{"compound": "MoSi2-type OsAl₂(0 0 1) surface", "method": "r2SCAN meta-GGA", "work function [eV]": 3.06}
{"compound": "Sc3GeSe2", "space_group": "Immm", "system": "(001) surface", "method": "r2SCAN meta-GGA", "work function [eV]": 2.94}
{"compound": "orthorhombic NaFe₂GeN(1 0 0) surface", "space_group": "Cmcm", "method": "r2SCAN meta-GGA", "work function [eV]": 3.92}
{"compound": "orthorhombic Sr₃Ni₄Zn₄(1 1 0) surface", "space_group": "Immm", "system": "spin-restricted", "method": "r2SCAN meta-GGA", "work function [eV]": 2.64}
{"compound": "Ruddlesden-Popper Sr₃Fe₂O₇(0 0 1) surface", "method": "r2SCAN meta-GGA", "work function [eV]": 2.89}
{"compound": "orthorhombic CaNiGa₂(0 4 1) surface", "space_group": "Cmcm", "system": "spin-restricted", "method": "r2SCAN meta-GGA", "work function [eV]": 3.53}
{"compound": "orthorhombic ZrNiSi₂(1 3 1) surface", "space_group": "Cmcm", "system": "spin-restricted", "method": "r2SCAN meta-GGA", "work function [eV]": 4.35}
{"compound": "tetragonal Y₃Cu₂(1 0 0) surface", "space_group": "P4/mbm", "method": "r2SCAN meta-GGA", "work function [eV]": 3.37}
{"compound": "Ca4Rh7Bi6", "space_group": "Im-3m", "system": "(111) surface", "method": "r2SCAN meta-GGA", "work function [eV]": 3.87}
{"compound": "L10 CoNi", "space_group": "P4/mmm", "system": "(100) surface", "method": "r2SCAN meta-GGA", "work function [eV]": 4.52}
{"compound": "orthorhombic HfFe₆Ga₆(0 1 1) surface", "space_group": "Immm", "method": "r2SCAN meta-GGA", "work function [eV]": 4.22}
{"compound": "YIn2Sn", "space_group": "P4/mmm", "system": "(111) surface", "method": "r²SCAN+rVV10", "work function [eV]": 4.01}